Simulation summary

Formula  Space group  Functional  Bulk resistivity at room temperature [μΩ-cm]
LiCa₂PtN₂  Pmmm  r²SCAN  3.9
YbGa  Pm-3m  GGA-PBEsol  18.2
Zr₂SiAs₃  P-4m2  r²SCAN  31.5
ThBeC  P63/mmc  r²SCAN  14.8